According to LDA, Ni2Se3S (C2/m) (C2/m order with 29% unlike pairs) has a calculated E_g of 0.00 eV. According to HSE06+D3, orthorhombic Br2 I2 Ti1 (Cmmm) (+1.8% shear strain between [001] and [100]) has a calculated E_g of 1.28 eV. According to SCAN0, trigonal Be1 Cd3 S1 Se3 (P3m1) has a calculated E_g of 2.72 eV. According to HSE06+D3, orthorhombic Cl3 Lu1 (Pmmn) has a calculated E_g of 5.18 eV.